Crystal  Space group  experiment  Method  Remark  Result
AgCo  No. 166  -  EAM (force field)  -  atomic volume 14.3 Å^3/atom
trirutile-type Ta2MgO6  -  -  PBEsol  doubtful: it includes the strain energy of another functional's geometry  heat of formation -3.00 eV per atom
double perovskite MoFeBa2O6  No. 225  saturation moment per atom = 0.3 μB (double perovskite, polycrystal, high-field value, low temperature, SQUID magnetometry)  r2SCAN+rVV10  -  total magnetic moment per atom 0.40 μB/atom
MnBiO3  No. 161  -  rev-vdW-DF2  -  heat of formation -1.61 eV per atom